Computed values

* AlN(10-10) (clean surface), Pt atom (bonded to 3 C, and to 2 N of the surface) of adsorbed Pt(MeCp)Me3 (with a ligand detached from its metal), adsorbate coverage of 1.08 per nm²: PBEsol ΔSCF on r²SCAN+rVV10 geometries (remark: not checked against measurements; partly dissociated, with a bond stretched by over 18%; less sure for a transition metal in a compound) core-level Pt 4f7/2 binding-energy shift (relative to Pt bonded to 8 C in gaseous Pt(MeCp)Me3) -0.21 eV